At the DFT (r2SCAN) level, O-site As (As_{O}) in m-O2Zr (on the O site with 3 Zr neighbours at a mean 2.09 Å, net spin 1 μB at charge +6 and 0 μB at charge +5, in a metastable form at charge +6) (remark: it has rearranged away from the named sites; one charge is never the lowest (negative U); an unsure charge correction; one charge would lose its carrier to a band; such values missed their lab check) shows an effective phonon energy ħΩ in charge state +6, along the +6/+5 configuration coordinate of 33 meV, an E(q = +5, R_eq of q = +6) − E(q = +5, R_eq of q = +5) of 1.14 eV, a Huang-Rhys parameter for charge state +5, from the relaxed geometry of charge state +6 of 27, an effective phonon energy ħΩ in charge state +5, along the +6/+5 configuration coordinate of 37 meV and an emission FWHM at 0 K for electron capture in charge state +6 of 0.58 eV. At the hybrid DFT (HSE06) level, the H–Zn complex (H_{i}–Zn_{In}) in bixbyite In2O3 (Ia-3) (on the In site with 6 O neighbours at a mean 2.19 Å, net spin 1 μB at charge +1 and 0 μB at charge 0, in a metastable form at charge +1) (remark: such values missed their lab check) shows an effective phonon energy ħΩ in charge state +1, along the +1/0 configuration coordinate of 34 meV, an E(q = 0, R_eq of q = +1) − E(q = 0, R_eq of q = 0) of 0.60 eV, a Huang-Rhys parameter for charge state 0, from the relaxed geometry of charge state +1 of 13, an effective phonon energy ħΩ in charge state 0, along the +1/0 configuration coordinate of 37 meV and an emission FWHM at 0 K for electron capture in charge state +1 of 0.42 eV. At the DD-r²SCAN level, the H–Y complex (H_{i}–Y_{Hf}) in monoclinic HfO2 (P21/c) (net spin 1 μB at charge +1 and 0 μB at charge 0) (remark: such values missed their lab check) shows an effective phonon energy ħΩ in charge state +1, along the +1/0 configuration coordinate of 26 meV, an E(q = 0, R_eq of q = +1) − E(q = 0, R_eq of q = 0) of 1.40 eV, a Huang-Rhys parameter for charge state 0, from the relaxed geometry of charge state +1 of 43, an effective phonon energy ħΩ in charge state 0, along the +1/0 configuration coordinate of 28 meV and an emission FWHM at 0 K for electron capture in charge state +1 of 0.55 eV. At the DFT (r2SCAN) level, Ti-site Y (Y_{Ti}) in anatase (O2Ti) (net spin 1 μB at charge 0 and 0 μB at charge -1) (remark: the same atoms are lower as another defect; such values missed their lab check) shows an effective phonon energy ħΩ in charge state 0, along the 0/-1 configuration coordinate of 32 meV, an E(q = -1, R_eq of q = 0) − E(q = -1, R_eq of q = -1) of 1.29 eV, a Huang-Rhys parameter for charge state -1, from the relaxed geometry of charge state 0 of 30, an effective phonon energy ħΩ in charge state -1, along the 0/-1 configuration coordinate of 38 meV and an emission FWHM at 0 K for electron capture in charge state 0 of 0.58 eV. According to hybrid DFT (HSE06), Ge-site Cu (Cu_{Ge}) in rutile GeO2 (P42/mnm) (net spin 4 μB at charge +1 and 3 μB at charge 0) (remark: such values missed their lab check) has an effective phonon energy ħΩ in charge state +1, along the +1/0 configuration coordinate of 36 meV, an E(q = 0, R_eq of q = +1) − E(q = 0, R_eq of q = 0) of 1.11 eV, a Huang-Rhys parameter for charge state 0, from the relaxed geometry of charge state +1 of 23, an effective phonon energy ħΩ in charge state 0, along the +1/0 configuration coordinate of 41 meV and an emission FWHM at 0 K for electron capture in charge state +1 of 0.56 eV. According to DD-r²SCAN, the Li–Al complex (Li_{Zn}–Al_{Ga}) in GaInO4Zn (P2/m) (with its cations ordered, net spin 2 μB at charge +1 and 1 μB at charge 0) (remark: the pair isn't bound at some charges; such values missed their lab check) has an effective phonon energy ħΩ in charge state +1, along the +1/0 configuration coordinate of 30 meV, an E(q = 0, R_eq of q = +1) − E(q = 0, R_eq of q = 0) of 1.34 eV, a Huang-Rhys parameter for charge state 0, from the relaxed geometry of charge state +1 of 36, an effective phonon energy ħΩ in charge state 0, along the +1/0 configuration coordinate of 34 meV and an emission FWHM at 0 K for electron capture in charge state +1 of 0.54 eV. At the hybrid DFT (HSE06) level, Zn on Ti's site in tetragonal SrTiO3 (I4/mcm) (net spin 0 μB at charge 0 and 1 μB at charge -1) (remark: one charge is never the lowest (negative U); one vibration describes it poorly; depends on the cell's size; may include a distortion of the host itself; such values missed their lab check) shows an effective phonon energy ħΩ in charge state 0, along the 0/-1 configuration coordinate of 55 meV and an effective phonon energy ħΩ in charge state -1, along the 0/-1 configuration coordinate of 27 meV. According to DFT (r2SCAN), Y-site Cu (Cu_{Y}) in bixbyite O3Y2 (on the Y site with 6 O neighbours at a mean 2.28 Å, net spin 1 μB at charge +1 and 2 μB at charge 0, in a metastable form at charge 0) (remark: a lower electronic state was found; one vibration describes it poorly; such values missed their lab check) has an effective phonon energy ħΩ in charge state +1, along the +1/0 configuration coordinate of 20 meV, a Huang-Rhys parameter for charge state 0, from the relaxed geometry of charge state +1 of 53, an effective phonon energy ħΩ in charge state 0, along the +1/0 configuration coordinate of 22 meV and an emission FWHM at 0 K for electron capture in charge state +1 of 0.43 eV. According to hybrid DFT (HSE06), the Sc–P complex (Sc_{Ga}–P_{N}) in wurtzite GaN (P63mc) (net spin 1 μB at charge +1 and 0 μB at charge 0) (remark: the pair isn't bound at some charges; such values missed their lab check) has an effective phonon energy ħΩ in charge state +1, along the +1/0 configuration coordinate of 33 meV, an E(q = 0, R_eq of q = +1) − E(q = 0, R_eq of q = 0) of 0.56 eV, a Huang-Rhys parameter for charge state 0, from the relaxed geometry of charge state +1 of 12, an effective phonon energy ħΩ in charge state 0, along the +1/0 configuration coordinate of 39 meV and an emission FWHM at 0 K for electron capture in charge state +1 of 0.41 eV. According to DFT (r2SCAN), interstitial N (N_{i}) in alpha-Al2O3 (net spin 1 μB at charge +2 and 2 μB at charge +1) (remark: the same atoms are lower as another defect; a lower electronic state was found; such values missed their lab check) has an effective phonon energy ħΩ in charge state +2, along the +2/+1 configuration coordinate of 85 meV, an E(q = +1, R_eq of q = +2) − E(q = +1, R_eq of q = +1) of 5.44 eV, a Huang-Rhys parameter for charge state +1, from the relaxed geometry of charge state +2 of 99 and an effective phonon energy ħΩ in charge state +1, along the +2/+1 configuration coordinate of 53 meV. At the DFT (r2SCAN) level, the Zr–S complex (Zr_{Si}–S_{O}) in α-quartz O2Si (net spin 1 μB at charge +3 and 0 μB at charge +2, in a metastable form at charge +3) (remark: it has rearranged away from the named sites; an unsure charge correction; one charge would lose its carrier to a band; such values missed their lab check) shows an effective phonon energy ħΩ in charge state +3, along the +3/+2 configuration coordinate of 25 meV, an E(q = +2, R_eq of q = +3) − E(q = +2, R_eq of q = +2) of 1.38 eV, a Huang-Rhys parameter for charge state +2, from the relaxed geometry of charge state +3 of 40, an effective phonon energy ħΩ in charge state +2, along the +3/+2 configuration coordinate of 28 meV and an emission FWHM at 0 K for electron capture in charge state +3 of 0.64 eV.